| Formula | Space group | Theory | Result |
|---|---|---|---|
| rhombohedral Ni$_{4}$Sc$_{3}$ | R$\bar{3}$, no. 148 | r2SCAN | principal component of the electric field gradient at the scandium site -1.07 ×10²¹ V/m²; electric field gradient asymmetry η at the scandium nucleus 0.29; modulus of the scandium nuclear quadrupole coupling e²Qq/h 5.68 MHz; max. NQR freq. (Sc) 1.21 MHz |
| monoclinic SnHgCu$_{2}$Te$_{2}$Se$_{2}$ | C2, no. 5 | r²SCAN+rVV10 | principal component of the electric field gradient at the copper site -1.39 ×10²¹ V/m²; electric field gradient asymmetry η at the copper nucleus 0.43; modulus of the copper nuclear quadrupole coupling e²Qq/h 7.37 MHz; max. NQR freq. (Cu) 3.80 MHz; principal component of the electric field gradient at the tin site -2.71 ×10²¹ V/m²; electric field gradient asymmetry η at the tin nucleus 0.04 |
| N3S3F3 | R-3 | r²SCAN+rVV10 | principal component of the electric field gradient at the nitrogen site 7.37 ×10²¹ V/m²; electric field gradient asymmetry η at the nitrogen nucleus 0.35; modulus of the nitrogen nuclear quadrupole coupling e²Qq/h 3.64 MHz; max. NQR freq. (N) 3.05 MHz; principal component of the electric field gradient at the sulfur site -24.7 ×10²¹ V/m²; electric field gradient asymmetry η at the sulfur nucleus 0.46 |
| monoclinic Cd$_{2}$KP$_{3}$O$_{10}$ | P2$_{1}$/m, no. 11 | r2SCAN | principal component of the electric field gradient at the potassium site 1.29 ×10²¹ V/m²; electric field gradient asymmetry η at the potassium nucleus 0.15; modulus of the potassium nuclear quadrupole coupling e²Qq/h 1.88 MHz; max. NQR freq. (K) 0.945 MHz; principal component of the electric field gradient at the cadmium site 4.75 ×10²¹ V/m²; electric field gradient asymmetry η at the cadmium nucleus 0.99 |
| Rb2OsBr4F2 | C2/m | r²SCAN+rVV10 | principal component of the electric field gradient at the rubidium site 2.14 ×10²¹ V/m²; electric field gradient asymmetry η at the rubidium nucleus 0.31; modulus of the rubidium nuclear quadrupole coupling e²Qq/h 6.92 MHz; max. NQR freq. (Rb) 3.51 MHz; principal component of the electric field gradient at the bromine site 37.6 ×10²¹ V/m²; electric field gradient asymmetry η at the bromine nucleus 0.25 |
| Mn2SiO3(OH)2·H2O | Pca21 | r²SCAN+U+rVV10 | principal component of the electric field gradient at the silicon site -3.47 ×10²¹ V/m²; electric field gradient asymmetry η at the silicon nucleus 0.40 |
| orthorhombic TcMg$_{2}$O$_{4}$ | Imm2, no. 44 | r2SCAN | principal component of the electric field gradient at the technetium site -11.1 ×10²¹ V/m²; electric field gradient asymmetry η at the technetium nucleus 0.22; modulus of the technetium nuclear quadrupole coupling e²Qq/h 34.7 MHz; max. NQR freq. (Tc) 5.76 MHz |
| hexagonal AlZnCuMg$_{3}$Y$_{3}$ | P$\bar{6}$, no. 174 | r2SCAN | principal component of the electric field gradient at the copper site 0.65 ×10²¹ V/m²; electric field gradient asymmetry η at the copper nucleus 0.00; modulus of the copper nuclear quadrupole coupling e²Qq/h 3.46 MHz; max. NQR freq. (Cu) 1.73 MHz; principal component of the electric field gradient at the zinc site 0.46 ×10²¹ V/m²; electric field gradient asymmetry η at the zinc nucleus 0.00 |
| monoclinic C$_{4}$H$_{14}$Br$_{4}$N$_{2}$Pd | P2$_{1}$/c, no. 14 | r²SCAN+rVV10 | principal component of the electric field gradient at the nitrogen site 1.35 ×10²¹ V/m²; electric field gradient asymmetry η at the nitrogen nucleus 0.28; modulus of the nitrogen nuclear quadrupole coupling e²Qq/h 0.665 MHz; max. NQR freq. (N) 0.546 MHz |
| Pd3Bi2S2 | C2/m | r2SCAN | principal component of the electric field gradient at the sulfur site -0.85 ×10²¹ V/m²; electric field gradient asymmetry η at the sulfur nucleus 0.80; modulus of the sulfur nuclear quadrupole coupling e²Qq/h 1.42 MHz; max. NQR freq. (S) 0.784 MHz |
| tetragonal NiCoLaSi$_{2}$ | I$\bar{4}$m2, no. 119 | r2SCAN | principal component of the electric field gradient at the lanthanum site -2.96 ×10²¹ V/m²; electric field gradient asymmetry η at the lanthanum nucleus 0.00; modulus of the lanthanum nuclear quadrupole coupling e²Qq/h 14.8 MHz; max. NQR freq. (La) 3.16 MHz; principal component of the electric field gradient at the cobalt site -3.50 ×10²¹ V/m²; electric field gradient asymmetry η at the cobalt nucleus 0.00 |
| Ca2IrPt3Sn4 | P-4m2 | r2SCAN | principal component of the electric field gradient at the calcium site 0.95 ×10²¹ V/m²; electric field gradient asymmetry η at the calcium nucleus 0.27; modulus of the calcium nuclear quadrupole coupling e²Qq/h 0.933 MHz; max. NQR freq. (Ca) 0.198 MHz |
| tetragonal AgMg$_{2}$La$_{3}$ | P4/mmm, no. 123 | r2SCAN | principal component of the electric field gradient at the magnesium site 0.30 ×10²¹ V/m²; electric field gradient asymmetry η at the magnesium nucleus 0.00; modulus of the magnesium nuclear quadrupole coupling e²Qq/h 1.47 MHz; max. NQR freq. (Mg) 0.440 MHz; principal component of the electric field gradient at the silver site -3.01 ×10²¹ V/m²; electric field gradient asymmetry η at the silver nucleus 0.00 |
| monoclinic CeLaNa$_{2}$Se$_{4}$ | P2/m, no. 10 | r²SCAN+rVV10 | principal component of the electric field gradient at the lanthanum site 3.47 ×10²¹ V/m²; electric field gradient asymmetry η at the lanthanum nucleus 0.09; modulus of the lanthanum nuclear quadrupole coupling e²Qq/h 17.3 MHz; max. NQR freq. (La) 3.70 MHz |
| RhCu2Zn6 | C2/m | r2SCAN | principal component of the electric field gradient at the rhodium site 3.31 ×10²¹ V/m²; electric field gradient asymmetry η at the rhodium nucleus 0.23; principal component of the electric field gradient at the copper site 2.31 ×10²¹ V/m²; electric field gradient asymmetry η at the copper nucleus 0.05; modulus of the copper nuclear quadrupole coupling e²Qq/h 12.3 MHz; max. NQR freq. (Cu) 6.14 MHz |
| Sc5Ge2Bi2 | Cmce | r2SCAN | principal component of the electric field gradient at the germanium site 4.83 ×10²¹ V/m²; electric field gradient asymmetry η at the germanium nucleus 0.42; modulus of the germanium nuclear quadrupole coupling e²Qq/h 22.9 MHz; max. NQR freq. (Ge) 3.76 MHz; principal component of the electric field gradient at the bismuth site -11.0 ×10²¹ V/m²; electric field gradient asymmetry η at the bismuth nucleus 0.67 |
| monoclinic GaTlP$_{4}$O$_{12}$ | C2/m, no. 12 | r2SCAN | principal component of the electric field gradient at the thallium site 5.02 ×10²¹ V/m²; electric field gradient asymmetry η at the thallium nucleus 0.70; principal component of the electric field gradient at the gallium site -3.00 ×10²¹ V/m²; electric field gradient asymmetry η at the gallium nucleus 0.64; modulus of the gallium nuclear quadrupole coupling e²Qq/h 12.4 MHz; max. NQR freq. (Ga) 6.61 MHz |
| tetragonal MoNbMgO$_{6}$ | P4$_{2}$nm, no. 102 | r²SCAN+U | principal component of the electric field gradient at the magnesium site -1.32 ×10²¹ V/m²; electric field gradient asymmetry η at the magnesium nucleus 0.48; modulus of the magnesium nuclear quadrupole coupling e²Qq/h 6.37 MHz; max. NQR freq. (Mg) 1.84 MHz; principal component of the electric field gradient at the niobium site 9.37 ×10²¹ V/m²; electric field gradient asymmetry η at the niobium nucleus 0.95 |
| tetragonal Rh$_{2}$MgP$_{2}$ | I4/mmm, no. 139 | r2SCAN | principal component of the electric field gradient at the phosphorus site 0.60 ×10²¹ V/m²; electric field gradient asymmetry η at the phosphorus nucleus 0.00 |
| rhombohedral USc$_{3}$K$_{4}$S$_{8}$ | R$\bar{3}$m, no. 166 | r2SCAN | principal component of the electric field gradient at the scandium site 0.92 ×10²¹ V/m²; electric field gradient asymmetry η at the scandium nucleus 0.65; modulus of the scandium nuclear quadrupole coupling e²Qq/h 4.88 MHz; max. NQR freq. (Sc) 0.999 MHz |
| orthorhombic Al$_{3}$GaY$_{3}$ | Imm2, no. 44 | r2SCAN | principal component of the electric field gradient at the gallium site 4.84 ×10²¹ V/m²; electric field gradient asymmetry η at the gallium nucleus 0.36; modulus of the gallium nuclear quadrupole coupling e²Qq/h 20.0 MHz; max. NQR freq. (Ga) 10.2 MHz |
| tetragonal Ir$_{2}$NiYB | P4/mmm, no. 123 | r2SCAN | principal component of the electric field gradient at the boron site 0.55 ×10²¹ V/m²; electric field gradient asymmetry η at the boron nucleus 0.00; modulus of the boron nuclear quadrupole coupling e²Qq/h 0.537 MHz; max. NQR freq. (B) 0.269 MHz |
| monoclinic FeCoLa$_{2}$Sr$_{2}$O$_{8}$ | Pm, no. 6 | r²SCAN+U | principal component of the electric field gradient at the cobalt site 11.4 ×10²¹ V/m²; electric field gradient asymmetry η at the cobalt nucleus 0.44; modulus of the cobalt nuclear quadrupole coupling e²Qq/h 115 MHz; max. NQR freq. (Co) 24.3 MHz; principal component of the electric field gradient at the iron site 4.61 ×10²¹ V/m²; electric field gradient asymmetry η at the iron nucleus 0.05 |
| orthorhombic SnBiBa$_{2}$S$_{5}$ | Cmc2$_{1}$, no. 36 | r²SCAN+rVV10 | principal component of the electric field gradient at the bismuth site -29.3 ×10²¹ V/m²; electric field gradient asymmetry η at the bismuth nucleus 0.68; modulus of the bismuth nuclear quadrupole coupling e²Qq/h 299 MHz; max. NQR freq. (Bi) 47.9 MHz; principal component of the electric field gradient at the tin site 12.5 ×10²¹ V/m²; electric field gradient asymmetry η at the tin nucleus 0.98 |